DFT-r2SCAN gives InGeO3 (P-31m) an electronic contribution to the dielectric constant of 3.84, an ionic dielectric constant of 4.93, a refractive index of 1.96, a n_max − n_min of 0.093, a sub-bandgap reflectance of 0.105 and an electronic polarizability of 8.46 Å³ per formula unit.

DFT-r2SCAN gives rhombohedral In6O12W (R-3, No. 148) an electronic contribution to the dielectric constant of 4.83, an ionic dielectric constant of 30.9, a refractive index of 2.20, a n_max − n_min of 0.062, a sub-bandgap reflectance of 0.140 and an electronic polarizability of 31.3 Å³ per formula unit.

r2SCAN and r2SCAN+rVV10 predicts that rhombohedral CaSrTe2 (R-3m, No. 166) has an electronic contribution to the dielectric constant of 5.65, an ionic dielectric constant of 5.04, a refractive index of 2.38, a n_max − n_min of 0.002, a sub-bandgap reflectance of 0.166 and an electronic polarizability of 20.0 Å³ per formula unit.

r2SCAN and HSE06 predicts that Ca3Cu3(AsO4)4 (P21/c) has an electronic contribution to the dielectric constant of 3.12, an ionic dielectric constant of 11.0, a refractive index of 1.77, a n_max − n_min of 0.072, a sub-bandgap reflectance of 0.077 and an electronic polarizability of 33.9 Å³ per formula unit.

r2SCAN and r2SCAN+rVV10 predicts that hexagonal CsS2Tb (P63/mmc, No. 194) has an electronic contribution to the dielectric constant of 4.69, an ionic dielectric constant of 6.81, a refractive index of 2.17, a n_max − n_min of 0.131, a sub-bandgap reflectance of 0.136 and an electronic polarizability of 15.1 Å³ per formula unit.

DFT-HSE06 predicts that tetragonal O3PbTi (P4mm, No. 99) has an electronic contribution to the dielectric constant of 5.51, a refractive index of 2.35, a n_max − n_min of 0.031, a sub-bandgap reflectance of 0.162 and an electronic polarizability of 9.49 Å³ per formula unit. In experiments on it, the electronic permittivity is 7 (300 K) and the refractive index is 2.668 (ceramic, at 633 nm).

DFT-HSE06 predicts that orthorhombic CaS5Sn2 (Pmmn, No. 59) has an electronic contribution to the dielectric constant of 4.90, a refractive index of 2.21, a n_max − n_min of 0.090, a sub-bandgap reflectance of 0.143 and an electronic polarizability of 28.9 Å³ per formula unit.

DFT-HSE06 predicts that monoclinic Al3AsTe3 (Cm, No. 8) has an electronic contribution to the dielectric constant of 7.66, a refractive index of 2.77, a n_max − n_min of 0.044, a sub-bandgap reflectance of 0.220 and an electronic polarizability of 33.0 Å³ per formula unit.

DFT-HSE06 predicts that tetragonal AlInMgS4 (I-4, No. 82) has an electronic contribution to the dielectric constant of 4.38, a refractive index of 2.09, a n_max − n_min of 0.021, a sub-bandgap reflectance of 0.125 and an electronic polarizability of 21.3 Å³ per formula unit.

DFT-HSE06 gives SnS2 (R-3m) an electronic contribution to the dielectric constant of 6.20, a refractive index of 2.49, a n_max − n_min of 0.542, a sub-bandgap reflectance of 0.182 and an electronic polarizability of 10.6 Å³ per formula unit. In experiments on SnS2 (CdI2 type, P-3m1), the refractive index is 2.72 (single crystal, at 2100 nm, in the basal plane, 300 K, reflectivity) and the size of the birefringence is 0.69 (single crystal, at 690 nm). In experiments on SnS2 (P-3m1), the electronic permittivity is 7.6 (in the basal plane, infrared reflectivity).

r2SCAN and r2SCAN+rVV10 gives monoclinic SSe2 (C2, No. 5) an electronic contribution to the dielectric constant of 8.19, an ionic dielectric constant of 0.71, a refractive index of 2.86, a n_max − n_min of 0.854, a sub-bandgap reflectance of 0.232 and an electronic polarizability of 13.2 Å³ per formula unit.

DFT-HSE06 gives proustite (Ag3AsS3) an electronic contribution to the dielectric constant of 6.80, a refractive index of 2.61, a n_max − n_min of 0.244, a sub-bandgap reflectance of 0.198 and an electronic polarizability of 23.9 Å³ per formula unit. In experiments on it, the electronic permittivity is 7.45 (proustite, in the basal plane, 295 K), the refractive index is 2.98 (single crystal, at 633 nm, light polarisation listed as parallel, [001] acoustic wave) and the size of the birefringence is 0.2 (proustite, approximate, over most of transmission band, negative uniaxial).